{"formula": "hexagonal Sn₃Ni₂ (0001) surface", "sg": "P6₃/mmc", "case": "6.2-Å-thick slab", "xc": "r²SCAN", "surface energy σ [J/m²]": 0.9}
{"formula": "orthorhombic Mo₆Nb₅Ta (001) surface", "sg": "Immm", "case": "13.5-Å-thick slab", "xc": "GGA-PBEsol", "surface energy σ [J/m²]": 2.9}
{"formula": "tetragonal AgBaSF (100) surface", "sg": "P4/nmm", "case": "12.6-Å-thick slab", "xc": "r²SCAN", "surface energy σ [J/m²]": 0.7}
{"formula": "orthorhombic GaInNSb (100) surface", "sg": "Pmn2₁", "case": "7.6-Å-thick slab", "xc": "GGA-PBEsol", "surface energy σ [J/m²]": 0.4}
{"formula": "orthorhombic GaNi₂Ge₂ (100) surface", "sg": "Pmmn", "case": "6.0-Å-thick slab", "xc": "r²SCAN", "surface energy σ [J/m²]": 0.9}
{"formula": "rhombohedral Sn₂Pd₄MgSr (112̄0) surface", "sg": "R3̄m", "case": "4.5-Å-thick slab", "xc": "rev-vdW-DF2", "remark": "doubtful: it includes the strain energy of another functional's geometry", "surface energy σ [J/m²]": 0.9}
{"formula": "monoclinic CsI₄ (001) surface", "sg": "P2₁/c", "case": "10.2-Å-thick slab", "xc": "GGA-PBEsol", "surface energy σ [J/m²]": 0.1}
{"formula": "Hf8Al", "sg": "I4/mmm", "case": "(110) surface, 13.2 Å film", "xc": "r²SCAN", "surface energy σ [J/m²]": 2.0}
{"formula": "trigonal In₂CaGe₂ (112̄0) surface", "sg": "P3̄m1", "case": "8.9-Å-thick slab", "xc": "r2SCAN+D3(BJ)-ATM", "remark": "doubtful: it includes the strain energy of another functional's geometry", "surface energy σ [J/m²]": 0.8}
{"formula": "rhombohedral InCsBr₃ (101̄0) surface", "sg": "R3̄", "case": "7.0-Å-thick slab", "xc": "LDA", "remark": "doubtful: it includes the strain energy of another functional's geometry", "surface energy σ [J/m²]": 0.3}
{"formula": "monoclinic TaHf₂Mg₃N₆ (100) surface", "sg": "C2/m", "case": "6.6-Å-thick slab", "xc": "PET-MAD-S 1.6 (machine-learned potential)", "surface energy σ [J/m²]": 1.4}
{"formula": "monoclinic Zn₄HgSeTe₄ (010) surface", "sg": "Cm", "case": "8.6-Å-thick slab", "xc": "r2SCAN+rVV10", "surface energy σ [J/m²]": 0.4}
{"formula": "tetragonal CuMoTi₂ (110) surface", "sg": "P4/mmm", "case": "4.5-Å-thick slab", "xc": "r2SCAN+SOC", "remark": "doubtful: it includes the strain energy of another functional's geometry", "surface energy σ [J/m²]": 2.1}
{"formula": "tetragonal Zn₂CuTa (110) surface", "sg": "P4mm", "case": "7.9-Å-thick slab", "xc": "PET-OMat-S (machine-learned potential)", "surface energy σ [J/m²]": 1.6}
{"formula": "monoclinic FeYF₆ (100) surface", "sg": "C2/m", "case": "5.2-Å-thick slab", "xc": "GGA-PBEsol", "surface energy σ [J/m²]": 0.7}
{"formula": "trigonal Ni₂PtCo₃ (112̄0) surface", "sg": "P3m1", "case": "7.7-Å-thick slab", "xc": "HSEsol", "remark": "doubtful: it includes the strain energy of another functional's geometry", "surface energy σ [J/m²]": 1.9}
{"formula": "trigonal Al₂GaN₂P (112̄0) surface", "sg": "P3m1", "case": "5.0-Å-thick slab", "xc": "HSE", "remark": "doubtful: it includes the strain energy of another functional's geometry", "surface energy σ [J/m²]": 1.0}
{"formula": "tetragonal TiHf₄C₅ (100) surface", "sg": "I4/m", "case": "3.6-Å-thick slab", "xc": "r²SCAN", "surface energy σ [J/m²]": 2.6}
{"formula": "tetragonal Y₄N₃ (100) surface", "sg": "I4/mmm", "case": "12.2-Å-thick slab", "xc": "SOGGA", "remark": "doubtful: it includes the strain energy of another functional's geometry", "surface energy σ [J/m²]": 1.1}
{"formula": "CaYRh2", "sg": "P4/mmm", "case": "(110) surface, 4.8 Å film", "xc": "GGA-PBEsol", "surface energy σ [J/m²]": 1.2}
{"formula": "monoclinic Sc₄GeO₈ (100) surface", "sg": "C2/m", "case": "15.1-Å-thick slab", "xc": "SevenNet-l3i5+D3(BJ) (machine-learned potential)", "surface energy σ [J/m²]": 1.3}
{"formula": "tetragonal PdLa₂O₂ (100) surface", "sg": "I4/mmm", "case": "7.9-Å-thick slab", "xc": "r2SCAN+D3(BJ)-ATM", "surface energy σ [J/m²]": 0.9}
{"formula": "monoclinic In₅As₂Sb₃ (100) surface", "sg": "C2/m", "case": "11.9-Å-thick slab", "xc": "GGA-PBEsol", "remark": "doubtful: the cells may differ in a second way, such as a distortion that only some of them made, so their differences needn't come from the stated change", "surface energy σ [J/m²]": 0.6}
{"formula": "orthorhombic RhW (100) surface", "sg": "Pmma", "case": "8.8-Å-thick slab", "xc": "rev-vdW-DF2", "remark": "doubtful: it includes the strain energy of another functional's geometry", "surface energy σ [J/m²]": 2.9}